{"formula": "clean α-Al2O3(1-102)", "case": "C atom (bonded to 2 H, C and S) of intact adsorbed EtSH, adsorbed at an areal density of 0.82/nm²", "xc": "r²SCAN+rVV10", "remark": "at best metastable, as a reacted form is lower", "bond length C-H [Å]": 1.09, "bond length C-C [Å]": 1.52, "bond length C-S [Å]": 1.83, "height above the adsorbate-free surface's top heavy atom [Å]": 2.9}